DFT results

(211)-oriented pyrochlore Y2Mn2O7 surface by HSE06, as a correction to r2SCAN (remark: a learned potential puts a cut that couldn't be used 0.44 J/m² lower) → HSE06 electron affinity 3.99 eV, ionisation energy calculated with HSE06 6.69 eV
(110)-oriented thortveitite-type dicalcium diarsenate surface by HSE06, as a correction to r2SCAN (remark: the crystal distorts in a learned potential) → HSE06 electron affinity 2.00 eV, HSE06 ionization potential of the most stable surface 7.76 eV
tristrontium diarsenate (Sr3(AsO4)2) in R-3m, #166, (0001) slab by HSE06, as a correction to r2SCAN → HSE06 electron affinity -0.48 eV, HSE06 ionization potential of the most stable surface 5.68 eV
(101)-oriented melilite-type Ca2ZnSi2O7 surface by HSE06, as a correction to r2SCAN → HSE06 electron affinity 1.53 eV, ionisation energy calculated with HSE06 7.45 eV
Bi2SiO5 in Cmc21, (310) surface by HSE06, as a correction to r2SCAN (remark: about 1.4 eV less on a face of like energy) → HSE06 electron affinity 3.27 eV, ionisation energy calculated with HSE06 7.29 eV
(100)-oriented zircon-type lutetium vanadate surface by HSE06, as a correction to r2SCAN → HSE06 electron affinity 4.24 eV, ionisation energy calculated with HSE06 8.83 eV
(110)-oriented BaSrCaWO6 surface in I-4, #82 by HSE06, as a correction to r2SCAN (remark: from the mean of two faces 1.4 eV apart; about 1.3 eV more on a face of like energy) → HSE06 electron affinity 1.46 eV, HSE06 ionization potential of the most stable surface 6.02 eV
(10-1)-oriented pseudowollastonite-type strontium metagermanate surface by HSE06, as a correction to r2SCAN → HSE06 electron affinity 2.81 eV, ionisation energy calculated with HSE06 8.10 eV
(11-22)-oriented NdHfSbO6 surface in P312, #149 by HSE06, as a correction to r2SCAN (remark: about 1.9 eV less on a face of like energy; 4f levels left out) → HSE06 electron affinity 2.50 eV, ionisation energy calculated with HSE06 7.74 eV
Ca2V2O7 in P-1, (001) surface by HSE06, as a correction to r2SCAN (remark: about 0.3 eV more on a face of like energy) → HSE06 electron affinity 3.22 eV, ionisation energy calculated with HSE06 7.89 eV
magnesium metaniobate (MgNb2O6) in Pbcn, #60, (010) slab by HSE06, as a correction to r2SCAN (remark: about 0.7 eV less on a face of like energy) → HSE06 electron affinity 3.21 eV, ionisation energy calculated with HSE06 8.51 eV